crystal	space group	system	method	result
PbSi2Ge3	Cm, #8	(100) biaxial strain, ε = +2.25%	DFT-PBEsol	maximum first-shell Pb–neighbour separation r_max 2.721 Å; perpendicular strain ε⊥ along the (100) normal -2.068 %
ScGeBi3Se7	P3m1, #156	-	DFT-HSE06	theoretical minimum direct band gap 1.122 eV